At the rev-vdW-DF2 level, an ordered monolayer of the sulfonic acid C12H26O3S (R-SO3H → RSO3* + ½ H2, R = dodecyl) on bare Al(111) (4.84 molecules per nm², 1 per cell) (remark: this kind of calculation missed its lab check) shows a z_max(molecules) − z_max(uncoated surface), excluding H atoms of 15.5 Å.